First-principles data

crystal; symmetry; theory; mean atomic volume [Å³ per atom]
HfNbSe4; #12; PBE+D3(BJ); 22.2